Simulation summary

r2SCAN+rVV10 gives Ru6 cluster adsorbed on clean AlN(10-10) (lowest flat-lying form) (remark: the program warned about an electronic state; the flat form isn't level) a shortest Ru-Ru internuclear distance in the cluster of 2.22 Å, a nearest-neighbor distance to a surface N atom of 1.99 Å, a total Bader charge of the cluster of -0.86 e, a cluster net spin magnetic moment from Hirshfeld analysis of 2.0 μB and an energy to detach the cluster from the support with its shape held frozen (positive if bound) of 11.53 eV.

RPBE on rescaled r2SCAN geometries predicts that the Ru-F complex formed by replacing two Cu atoms with one Ru and one F in Cu (copper) in Fm-3m (108-site supercell, 4.05 Å apart, on lattice sites 3.57 Å apart, sharing no host neighbours) (remark: the same calculation in r2SCAN missed its lab check on indium's pairs in Cu and Ag) has a pair binding energy (positive when binding is favorable) of 0.005 eV.

r²SCAN gives hydrogen interstitial defect in amorphous In-Ga-Zn oxide of metal composition In:Ga:Zn = 2:2:1 (charge -1, as a hydroxyl whose O is bonded to Ga at 1.94 Å, In at 2.23 Å, In at 2.36 Å, with the next O 1.87 Å from H) (remark: a learned potential made the glass; this method's wavenumbers just missed their lab check) a harmonic O–H stretch wavenumber of 3376 1/cm, a d_O-H of 0.984 Å and a QTAIM charge of H of 0.62 e.

HSE06-D3(BJ) on r2SCAN+rVV10 geometries predicts that a parallel bilayer of PtS2 on H-MoTe2 in AbA BcA stacking (sites lettered from the bottom, anions in capitals, strained to a common lattice) (remark: not checked against measurements) has an electrostatic potential difference (vacuum above minus vacuum below) of -306.6 mV.

r²SCAN gives the hcp Ru(0001) / C11b MoSi2(110) junction (listed from the bottom up, matched at 3:1 surface cells, strained by up to 1.9%, close-packed rows parallel) (remark: an idealized interface) a bottom Ru net Bader charge per unit interface area of -3.6 e/nm² and a net Bader charge per area of the upper MoSi2 of 3.6 e/nm².

PBEsol ΔSCF on r2SCAN+rVV10 geometries predicts that an O atom (bonded to C, and to Si of the surface) of intact adsorbed CF3COOH on bare CoSi2(111), ending in a Si-Co-Si trilayer (coverage 0.91 per nm²) (remark: not checked against measurements; at best metastable, as a reacted form is lower) has an O 1s binding energy shift relative to O bonded to C in gas-phase CF3COOH (work function of the adsorbate-free surface added) of -2.31 eV.

HSE06 on r2SCAN geometries gives a Zn atom (bonded to 3 O and 1 H; to 4 O without the defect; 1.71 Å from the defect) at an O vacancy holding one H (charge +1; as H on metal; the missing O was bonded to 1 In, 1 Ga and 2 Zn; nearest metals Zn at 2.0 Å, Zn at 2.0 Å, Ga at 2.2 Å, In at 2.9 Å and Zn at 3.1 Å) in a-InGaZnO (In:Ga:Zn = 2:1:2) (remark: such values missed their lab check; a learned potential made the glass; includes a lasting rearrangement of the glass) a ⁶⁷Zn quadrupole coupling constant (C_Q) of -10.8 MHz.

HSE predicts that the Pt interstitial in beta-silicon nitride (remark: a lower state may be missing; this method missed its lab check on levels) has a zero-phonon transition energy for electron capture by the q = +1 defect of 3.92 eV, a reorganization energy for electron capture by the q = +1 defect of 1.41 eV, an average vibrational quantum for electron capture by a centre of charge +1 of 55 meV, a classical NMP barrier (e⁻ capture, initial charge state +1) of 1.12 eV, an Eem (radiative e⁻ capture, initial charge +1) of 2.51 eV and an emission FWHM at 300 K for electron capture in charge state +1 of 0.74 eV.

HSE06 on r2SCAN geometries gives an O atom (bonded to 2 In and 1 Zn; 2.73 Å from the defect) at interstitial H (charge -1; as H on metal; nearest metals Zn at 1.6 Å, Zn at 2.6 Å, Ga at 2.7 Å, Zn at 3.1 Å and In at 3.1 Å) in underdense amorphous InGaZnO4 of density 5.24 g/cm³ (remark: such values missed their lab check; a learned potential made the glass; usually not the lowest form at this charge) a ¹⁷O quadrupolar coupling constant C_Q of 5.84 MHz.

r2SCAN+rVV10 gives Y in place of Hf at the 180° domain wall on (010) in polar orthorhombic (Pca21) Hf0.5Zr0.5O2 (with the tetragonal pattern kept and the polar layers in register, cations ordered in planes that alternate along c, at +1% biaxial strain across the polar axis, charge -1, defect at (0, 0, 0) of the non-polar parent's cell, one defect per 53 Å² of wall, wall moving with oxygen staying in its cation tetrahedron) (remark: not checked against measurements; uncorrected for its images' field, which can attract the wall) an overall energy barrier for the domain wall to pass the defect, easier direction of 0.303 eV and a highest overall energy barrier for domain-wall motion past the defect in the harder direction of 0.308 eV.

HSE gives Cl_ad on free-standing puckered single-layer GeS (remark: not checked against measurements) a neutral defect formation energy referenced to Cl2 gas of -0.53 eV.

PBEsol on rescaled r2SCAN geometries (VASP) gives arsenic on a gallium site at an antiphase domain boundary lying on (110) in GaAs (gallium arsenide) in F-43m (after sliding sideways from the ideal structure, charge 0) (remark: not checked against measurements; the reference site may not be converged) an E_seg at the site nearest the fault plane, negative for binding of -0.267 eV.

r2SCAN+rVV10 predicts that pseudomorphic Os/Cu(111) (3 monolayers) has a work function (WF) of 5.51 eV, a shortest distance between the first layer and substrate Cu atoms of 2.68 Å, a Bader partial charge per atom in the first layer of -0.08 e, an absolute value of the Hirshfeld-projected spin moment per atom, top layer of 0.00 μB and a d-band center of the topmost atomic layer (EF = 0) of -2.10 eV.

a mean-field microkinetic model on RPBE//rev-vdW-DF2 (worse than guessing on published processes) gives the thermal ALD cycle WCl5 → purge → SiH4 → purge → H2 → purge for WSi2 on Si-terminated WSi2(112) of the tetragonal phase (doses: 10 Pa for 2 s then 100 Pa for 10 s then 100 Pa for 10 s, with 5 s purges) (remark: this model missed its lab check; some by-products' volatility is assumed; saturation is unsure, as dense layers rebuild the surface; no growth of WSi2; that may be false, as this functional puts deposition too far uphill) a net per-cycle Si growth at 300 °C of -0.11 atoms/nm² and a net per-cycle W growth at 300 °C of -0.055 atoms/nm².

ωB97X-D3(BJ) predicts that the prereaction complex for the insertion AlF3(g) + SiF2(g) → Al(SiF3)F2(g) (singlet) has an Al–F distance (bond broken in the reaction) of 1.66 Å, an aluminum-fluorine bond order from Mayer analysis for the bond that the reaction breaks of 1.08, an Al–Si distance (bond formed in the reaction) of 2.60 Å, a MBO of the Al–Si bond that forms in the reaction of 0.51, a Si–F distance (bond formed in the reaction) of 3.22 Å and a MBO of the Si–F bond that forms in the reaction of 0.00.

r2SCAN+rVV10 predicts that SiMe4 adsorbed on α-quartz SiO2(0001) with 9.7 geminal silanols per nm² (coverage 0.70 per nm², intact) (remark: this method missed its lab check) has a binding energy to the surface (negative if bound) of -0.35 eV.

r²SCAN gives an O atom (bonded to 2 In and 1 Zn; 2.97 Å from the defect) at interstitial H (charge -1; as a hydroxyl; nearest metals Zn at 2.4 Å, In at 2.6 Å, Zn at 2.6 Å, In at 2.7 Å and Zn at 2.9 Å) in a-InGaZnO (In:Ga:Zn = 5:1:3) (remark: such values missed their lab check; a learned potential made the glass; it may ionize in a larger cell; metals trap two of the electrons, and in HSE06 such forms are almost never as stable as charge +1; includes a lasting rearrangement of the glass) a ¹⁷O quadrupolar coupling constant C_Q of 4.86 MHz and an EFG asymmetry parameter η of 0.68.

DD-RSH-CAM predicts that B substituting for In in bixbyite indium oxide (on the 24d site with 6 O neighbours at a mean 2.19 Å) has a dNN(B–O) at q = 0 of 1.39 Å and an off-center distance of the B dopant, charge state 0 of 1.14 Å.

ωB97M-V//ωB97X-D3(BJ) predicts that the splitting of a free ScOCl molecule into neutral ScO and Cl fragments (remark: not checked against measurements) has a bond dissociation energy (BDE) at 0 K of 4.84 eV.

harmonic transition-state theory on r2SCAN+rVV10//rev-vdW-DF2 predicts that the I2(a) → 2 I(a) step on a TaSi2(10-12) slab with Si termination (remark: the same calculation in rev-vdW-DF2 missed its lab check on barriers; the surface itself rearranges; the saddle is mainly another motion than the bond's breaking) has a log10(k_rev/s⁻¹) at 300 °C, per site at unit coverages of -12.1.

HSE06 on r2SCAN+rVV10 geometries gives a slab model of the tetragonal ZrO2 (101) surface (P42/nmc, free-standing, 3 cation layers) (indexed on a 3.6 × 3.6 × 5.2 Å cell, bare) (remark: not checked against measurements; the k-mesh can miss a band edge) a VBM depth below the mean vacuum level of the two faces of 7.84 eV, a depth of the conduction band minimum below the vacuum level, averaged over both faces of 2.47 eV and a theoretical energy gap (counting any surface states) of 5.4 eV.

scalar-relativistic MP2 predicts that an isolated pair of neutral Mg and As atoms (lowest electronic state found, spin-unrestricted) (remark: less sure, as one determinant describes the pair poorly; unlike r2SCAN's) has a number of excess majority-spin electrons at a distance of 2.2 Å of 3.

optB88-vdW//r2SCAN+rVV10 gives the reaction aniline → NHPh* + H* (by N-H scission) on bare NiSi(010) surface, indexed in Pnma with b as the shortest axis (1.13 nm² cell) (remark: r2SCAN+rVV10 missed its lab check on barriers; the slab has a lower form) an Ea from the adsorbed state of 0.94 eV and a ΔETS (vs. separated reactants) of -0.88 eV.

r2SCAN+SOC + Boltzmann transport with a constant mean free path gives alpha-tungsten monoboride (r2SCAN structure) (remark: the same calculation in r2SCAN missed its lab check) an ordinary RH (B ∥ a, B → 0, 295 K) of -1.57 ×10⁻¹⁰ m³/C, an ordinary Hall resistivity per unit field ρH/B at 295 K for weak B along c (negative for electron-like conduction) of -0.992 ×10⁻¹⁰ m³/C and a direction-averaged ordinary low-field Hall coefficient RH at 295 K (negative for electrons) of -1.38 ×10⁻¹⁰ m³/C.